{"formula": "bare Cu(111)", "case": "surface Cu atom (bonded to 9 Cu, and to Ge of the adsorbate; 0.1 Å below the adsorbate-free surface's top heavy atom) beside intact adsorbed GeF4, coverage 1.14 per nm²", "xc": "r2SCAN+rVV10", "remark": "at best metastable, as a reacted form is lower", "shortest bond length Cu-Cu [Å]": 2.44, "longest bond length Cu-Cu [Å]": 2.65, "bond length Cu-Ge (to the adsorbate) [Å]": 2.31}